DFT results

With PBEsol, we obtain for intermetallic FeRhPd2 in Fm-3m, cubic a density of 10.99 g cm⁻³, an average nearest-neighbor distance ⟨dNN⟩ of 2.632 angstrom, an a-axis length of 6.079 angstrom and an avg. NN distance at the Rh site (8 neighbors) of 2.632 angstrom.